When LiAg₃HfTe₄ (P4̄3m, no. 215) is calculated with HSE06 hybrid DFT, the theoretical band gap E_g is 2.34 eV.
We ran r2SCAN meta-GGA on Rb2CaNp3O12 (C2/m) and found that its theoretical electronic band gap E_g with SOC included is 0.00 eV.
When ErAgW2O8 (C2/m) is calculated with r2SCAN meta-GGA, the principal component of the electric field gradient at the silver site is -7.96 ×10²¹ V/m² and the EFG asymmetry parameter η at the Ag site is 0.41.
When CsUO₃F (P2₁/m, no. 11) is calculated with r2SCAN meta-GGA, the principal component of the electric field gradient at the cesium site is -10.5 ×10²¹ V/m², the EFG asymmetry parameter η at the Cs site is 0.60, the size of the Cs NMR quadrupolar coupling C_Q is 0.868 MHz, the maximum cesium nuclear quadrupole resonance (NQR) frequency is 0.179 MHz, the principal component of the electric field gradient at the uranium site is -61.7 ×10²¹ V/m² and the EFG asymmetry parameter η at the U site is 0.72.